* Si(111), with one H on each top Si atom, then modified (added HF: 1.7 per nm²), recoil ejection of F from the surface, kick along the outward normal to the F atom, which has 1 F-Si bond to the surface and lies 0.10 Å below the highest atom, 1.15 nm² cell at 0 K, one trajectory after a recoil of 4.324 eV: r2SCAN molecular dynamics (remark: may be off, as the trajectory didn't conserve energy well) potential energy change at 8.28 fs 0.66 eV, potential energy change at 17.27 fs 1.49 eV, potential energy change at 35.27 fs 1.76 eV, potential energy change at 56.27 fs 2.88 eV, potential energy change at 101.27 fs 3.51 eV, potential energy change at 218.27 fs 3.52 eV